Simulation summary

With DFT (PBEsol), we obtain for a (010) slab of HgCu2SiSeTe3 [Cm] (8.5 Å thick layer) (remark: doubtful: the cells may differ in a second way, such as a distortion that only some of them made, so their differences needn't come from the stated change) a surface energy of 0.45 J/m2. Calculations on a (010) slab of Y6C2PS3 [C2/m] (5.6 Å thick layer) with DFT (PBEsol) yield a surface energy of 2.00 J/m2. Calculations on PbSnRb2KCl8 [P-1] with TM (remark: doubtful: the average over energy may be far from the value at the Fermi level itself, and can even change the other way) yield a density of states within about 0.4 eV of the Fermi level of 0.214 states/eV per atom. With r²SCAN+SOC, we obtain for the (110) surface of MnCo4 [I4/m] (3.9 Å film) a magnetic moment of 2.29 μB/atom. With r²SCAN+SOC, we obtain for a (100) slab of Zn7Mg2Sr3 [C2/m] (9.3 Å thick layer) a work function of 3.03 eV. With optPBE-vdW, we obtain for a cadmium-for-titanium substitution in lithium niobate-type TiMgO3 (1 out of 8) an onset of strong absorption (10 per μm) of 0.536 eV, a reflectance at 589 nm of 12.31 %, a refractive index at 589 nm of 2.077, an extinction coefficient at 589 nm of 0.080, a refractive index at 193 nm of 2.275 and an extinction coefficient at 193 nm of 1.326. With DFT (PBEsol), we obtain for NiMn3Se6 [R-3] a magnetic moment of 0.84 μB/atom. Calculations on Ir substituting for Si in Si2CN4 [Aea2] (12.5% Ir) with HSE06 hybrid DFT yield a lattice constant a of 5.580 Å, a lattice constant b of 13.70 Å, a lattice constant c of 4.876 Å, a mean distance from the doped site to its 4 nearest neighbours of 1.968 Å and a change in volume per atom of -0.149 %. Calculations on a manganese-for-indium substitution in TlSe-type GaInTe2 (1 out of 8) with HSEsol (remark: doubtful: the moment doesn't fit the electron count, so bands are partly filled on this k-mesh) yield a theoretical widest gap near the Fermi level of 0.218 eV, a theoretical gap between filled and empty levels of 0.000 eV, a net spin moment of the cell of 5.75 μB and a largest spin moment on one atom of 5.161 μB. Calculations on a manganese-for-zirconium substitution (12-fold site) in Zr5Te4 [I4/m] (1 out of 15) with r2SCAN meta-GGA yield a lattice constant a of 10.82 Å, a lattice constant c of 3.874 Å, a mean distance from the doped site to its 12 nearest neighbours of 3.121 Å and a change in volume per atom of -0.981 %. Calculations on a (010) slab of YbH2O2Cl [P21/m] (3.5 Å thick layer) with HSE06 hybrid DFT yield an ionization potential of 7.25 eV. With EAM (force field), we obtain for a (11-20) slab of Cu2AgCo [R3m] (5.2 Å thick layer) a surface energy of 1.48 J/m2. Calculations on a (010) slab of SiSn [Pnnm] (12.7 Å thick hydrogen-passivated film) with HSE06 hybrid DFT yield a theoretical band gap of 1.41 eV. With HSE06 hybrid DFT, we obtain for orthorhombic MnGdO3 (remark: not the ground state) a magnetic moment of 2.20 μB/atom. With r²SCAN+rVV10, we obtain for a gallium-for-platinum substitution in Al3NiPt2 [P-4m2] (1 out of 8) a density of states within about 0.4 eV of the Fermi level of 0.505 states/eV per atom. Calculations on Pt2Pd5Al [Pbam] with r²SCAN+SOC yield a density of states within about 0.4 eV of the Fermi level of 0.957 states/eV per atom. Calculations on WHfBaN4 [P21/m] with HSE06 hybrid DFT yield a shortest distance between two atoms of 1.783 Å. Calculations on CoIr [R-3m] with DFT (PBEsol) yield a formation energy of 0.08 eV/atom. With HSEsol, we obtain for NiC2N2Se2 [C2/m] a theoretical band gap of 2.05 eV. Calculations on a nanosheet of SnGeSe2 with DFT (PBEsol) yield a lattice constant a of 4.071 Å, a lattice constant b of 8.330 Å and a height between the outermost atoms of 2.782 Å. With r2SCAN meta-GGA, we obtain for a (100) slab of Bi2Mg2Sr [C2/m] (9.8 Å thick layer) a work function of 4.00 eV. With HSE06 hybrid DFT, we obtain for a (110) slab of MgBaH4 [Cmcm] (3.9 Å thick layer) a distance between the film's outermost nuclei of 2.400 Å and a shortest distance between two atoms of 1.874 Å. With r2SCAN meta-GGA, we obtain for RhPd2Cu5 [I4/mmm] a density of states within about 0.2 eV of the Fermi level of 0.856 states/eV per atom. Calculations on a neutral Ga-on-N antisite in Sc3GaN [Pm-3m] (35-atom cell) with r2SCAN meta-GGA yield a mean outward shift of the defect site's first shell of neighbours of 0.186 Å and a largest shift of a host atom of 0.186 Å.